Computed values

We ran r2SCAN+U on Na2GaCrF8 in Cmmm and found that its absolute difference between majority- and minority-spin VBM energies is 1.96 eV and its fully spin-polarised energy range at the bottom of the conduction band is 0.88 eV.

We ran r2SCAN+rVV10 on Ag5MgCl12 in C2/m and found that its absolute difference between majority- and minority-spin VBM energies is 0.08 eV and its fully spin-polarised energy range at the bottom of the conduction band is 0.07 eV.

When HgCrMoF6 in P-31c is calculated with r2SCAN+U, the absolute difference between majority- and minority-spin VBM energies is 0.02 eV and the fully spin-polarised energy range at the bottom of the conduction band is 0.88 eV.

We ran r2SCAN+U on Ce2Cl5F2 in Cmmm and found that its absolute difference between majority- and minority-spin VBM energies is 0.62 eV and its fully spin-polarised energy range at the bottom of the conduction band is 1.57 eV.

We ran r2SCAN+U on Rb3MoF6 in P2_1/c and found that its absolute difference between majority- and minority-spin VBM energies is 3.14 eV and its fully spin-polarised energy range at the bottom of the conduction band is 0.17 eV.

We ran r²SCAN on NaEuGeO4 in Pnma and found that its absolute difference between majority- and minority-spin VBM energies is 0.70 eV and its fully spin-polarised energy range at the bottom of the conduction band is 3.21 eV.

When C22H34MnN6O12 in P-1 is calculated with r2SCAN+rVV10, the absolute difference between majority- and minority-spin VBM energies is 1.72 eV and the fully spin-polarised energy range at the bottom of the conduction band is 0.02 eV.

We ran r2SCAN+U on RbLi2PuCl6 in R-3 and found that its absolute difference between majority- and minority-spin VBM energies is 1.95 eV and its fully spin-polarised energy range at the bottom of the conduction band is 1.67 eV.

When Na3EuF6 in R-3 is calculated with r²SCAN, the absolute difference between majority- and minority-spin VBM energies is 1.87 eV and the fully spin-polarised energy range at the bottom of the conduction band is 3.73 eV.

We ran r²SCAN on cesium gadolinium sulfate (CsGd(SO4)2) in R32 and found that its absolute difference between majority- and minority-spin VBM energies is 0.00 eV and its fully spin-polarised energy range at the bottom of the conduction band is 1.65 eV.

We ran r2SCAN+U+rVV10 on C12H24Ca2N6NiO24 in P-1 and found that its absolute difference between majority- and minority-spin VBM energies is 0.74 eV and its fully spin-polarised energy range at the bottom of the conduction band is 0.02 eV.

We ran r2SCAN+U on LiVHP3O10 in P2/c and found that its absolute difference between majority- and minority-spin VBM energies is 1.97 eV and its fully spin-polarised energy range at the bottom of the conduction band is 1.25 eV.